{"formula": "C₃MoTi₃", "sg": "Cmcm, No. 63", "case": "isolated Ge solute atom", "xc": "r2SCAN", "heat of solution of Ge on C's site [eV]": 2.93, "heat of solution of Ge on C's site at saturation [eV]": 3.71, "change of volume by one atom of Ge on C's site [Å³]": 14.2}